[PET-OMat-S (machine-learned potential)] NiPt₂Co₅ (R3m): bulk modulus = 210 GPa
[HISS] (010) Al₂Sr₃Ge₂ surface (Immm), t_film = 4.8 Å: calculated E_g = 0.00 eV
[r2SCAN] (10-10) Al₄MgSr surface (P6/mmm), t_film = 12.0 Å (remark: doubtful): density of states within about 0.2 eV of the Fermi energy = 0.391 states/eV per atom
[LDA] PbSnCs₂Se₆ (P1) (remark: doubtful: it includes the strain energy of another functional's geometry): alloy formation enthalpy from the P-1 parent compounds CsSnSe₃ and CsPbSe₃ = 12.45 meV atom⁻¹
[rMGGAC] PdRb₂BrCl₂I (Amm2) (remark: doubtful): conduction-band effective mass = 0.97 m0
[PBEsol] InAgLaSr, (110) thin film, ~8 Å thick: work function φ = 3.18 eV
[HSE06] Mg₁₂CSe₁₁ (Cc), intermediate pair configuration (remark: doubtful: it includes the strain energy of another functional's geometry): pair association energy (negative favors association) = -1.196 eV
[HSE06] Li2MgZnN2 (R3m), (11-20) surface, 3.5 Å film: ⟨d_NN⟩ = 1.990 angstrom, extent of the slab's atomic coordinates along the surface normal = 3.621 angstrom, smallest interatomic separation = 1.919 angstrom